Simulation summary

PET-OMat-S (machine-learned potential) run on CoNiCu₂ (space group P4mm) finished: volume = 11.3 Å³/atom